First-principles data

Cd3ZnTe4 (I-42m) was studied in r2SCAN shifted to the HSE06 gap + spin-orbit coupling, where its refractive index at long wavelengths equals 2.71, its electronic permittivity equals 7.32, its refractive index at 589 nm equals 3.03, its birefringence at long wavelengths equals 0.005, its birefringence at 589 nm equals 0.016 and its onset of direct absorption at 1 per μm equals 1.63 eV. Within r2SCAN shifted to the HSE06 gap, CaEu(CN2)Cl2 (Cm) is found to have a refractive index at long wavelengths of 1.81, an electronic permittivity of 3.29, a refractive index at 589 nm of 1.86, a birefringence at long wavelengths of 0.228, a birefringence at 589 nm of 0.246 and a Abbe number of 21.